Q: What does optB88-vdW//rev-vdW-DF2 give for splitting of CCHC(O)CHCCHC* into co-products CCHCCHCO* and CHC* on the (0001) face of ruthenium (remark: the same calculation in rev-vdW-DF2 missed its lab check)?
A: The intrinsic activation energy of the surface step, from the adsorbed reactant is 1.19 eV.